{"formula": "Ru4Rh2CoNiAl8", "sg": "Cmmm, #65", "xc": "WC", "remark": "doubtful: it includes the strain energy of another functional's geometry", "formation energy [eV per atom]": -0.76}